Computed values

A neutral Se-site vacancy (V$_{Se}$) (site 1 of 3) in trigonal Ga$_{2}$In$_{4}$Se$_{3}$Te$_{3}$ (space group #156) (calculated in a cell of 36 atoms) was studied in rVV10, where its calculated gap between filled and empty levels equals 0.091 eV.
cubic Fe$_{2}$GaMn (space group #225) was studied in PBEsol+SOC (remark: not the ground state), where its net moment equals 0.51 μB per atom.
Ba on the La site (Ba$_{La}$) (site 2 of 2) in rhombohedral La$_{2}$O$_{6}$ScY (space group #146) (site fraction 1/6) was studied in HSE06, where its calculated widest gap near the Fermi level equals 4.707 eV, its calculated gap between filled and empty levels equals 0.000 eV, its net spin moment of the cell equals 1 μB and its largest spin moment on one atom equals 0.243 μB.
Within PBEsol, a neutral Zn vacancy in La5Ag2Zn (space group I4/mcm) (32-atom cell, from the pure elements) is found to have a defect formation energy of 1.05 eV.
Within HSE06, the tetragonal HgO$_{2}$Zn(110) surface (space group #122) (3.5 Å thick layer) is found to have an electron affinity of 3.89 eV.
Within HSE06, the hexagonal Bi$_{2}$Sc$_{6}$Zn(10$\bar{1}$0) surface (space group #189) (20.2 Å thick layer) is found to have a work function of 3.34 eV.
Within LDA, a neutral Mg-site vacancy (V$_{Mg}$) (site 4 of 4) in trigonal In$_{4}$Mg$_{7}$Sn (space group #164) (48-atom supercell, referenced to the pure elements) (remark: doubtful: it includes the strain energy of another functional's geometry) is found to have a defect formation energy of 1.05 eV.
Sn on the Pb site (Sn$_{Pb}$) (site 4 of 4) in monoclinic Pb$_{7}$STe$_{6}$ (space group #12) (site fraction 1/21) was studied in LAK (remark: doubtful: it includes the strain energy of another functional's geometry), where its substitution energy equals 0.72 eV.
Within HSE06, O on the F site (O$_{F}$) in rhombohedral Ag$_{8}$F$_{6}$S (space group #148) (site fraction 1/12) is found to have a calculated widest gap near the Fermi level of 0.743 eV and a calculated gap between filled and empty levels of 0.000 eV.
Within PBEsol, a neutral Mg-site vacancy (V$_{Mg}$) (site 2 of 2) in tetragonal As$_{3}$Ca$_{2}$Mg$_{5}$N$_{2}$ (space group #139) (calculated in a cell of 24 atoms) is found to have a density of states within about 0.4 eV of the Fermi level of 0.641 states/eV per atom.
Within MACE-MPA-0 (machine-learned potential), tetragonal AlCo$_{5}$Ga$_{4}$ (space group #123) is found to have a volume of 11.9 Å³ per atom.
Within r2SCAN, the tetragonal F$_{4}$Fr$_{2}$Mg(100) surface (space group #139) (6.3 Å thick layer) is found to have an electron affinity of 1.12 eV.
Within r2SCAN, the orthorhombic Ag$_{2}$CaMg$_{5}$(100) surface (space group #71) (5.4 Å thick layer) is found to have a surface energy of 0.77 J/m².
the tetragonal InLa$_{2}$Pt$_{2}$(100) surface (space group #127) (3.9 Å thick layer) was studied in PBEsol, where its work function equals 2.27 eV.
tetragonal Sc$_{8}$Si (space group #139) was studied in MS-B86bl (remark: doubtful: it includes the strain energy of another functional's geometry), where its energy of formation equals -0.07 eV per atom.
Ru on the Pt site (Ru$_{Pt}$) in Cr3Si-type Nb$_{3}$Pt (25% Ru substitution) was studied in HSE06, where its density of states within about 0.4 eV of the Fermi level equals 0.719 states/eV per atom.